Simulation summary

AlCp adsorbed on Al-terminated Ni2Al3(10-11) | rev-vdW-DF2 | ΔZPVE on adsorption 0.02 eV | Bader charge on the adsorbate (net) -0.03 e | ΔΦ upon adsorption (1 adsorbate per 1.21 nm²) -0.03 eV | maximum harmonic vibrational wavenumber of the adsorbate 3153 cm⁻¹
substitutional La_Hf defect at the (010) 180° domain wall of Pca2_1 Hf0.5Zr0.5O2, with the tetragonal pattern kept and the polar layers in register, cations ordered in planes that alternate along c, at -1% biaxial strain across the polar axis, charge -1, defect at (0, 0, 0) of the non-polar parent's cell, one defect per 53 Å² of wall, wall moving with oxygen staying in its cation tetrahedron | LDA on r²SCAN+rVV10 geometries (remark: not checked against measurements; may be far too low, as this method favours a form midway through the step) | energy barrier for moving the defect-free domain wall over the same wall area 0.025 eV
amorphous In-Ga-O with In:Ga = 1:5, O atom (bonded to 3 Ga; 3.27 Å from the defect) at interstitial H (charge +1; as a hydroxyl; nearest metals Ga at 2.4 Å, Ga at 2.5 Å, In at 2.5 Å, Ga at 2.7 Å and Ga at 3.3 Å) | LAK on r²SCAN geometries (remark: such values missed their lab check; a learned potential made the glass) | ¹⁷O quadrupole coupling constant (C_Q) 5.53 MHz
Ti in P6_3/mmc, bound vacancy–argon pair, Ar next to 12 Ti, including the vacancy's formation, Ar taken from Ar gas | r²SCAN (remark: not checked against measurements) | dissolution energy neglecting zero-point vibrations 5.89 eV | heat of solution with zero-point correction 5.91 eV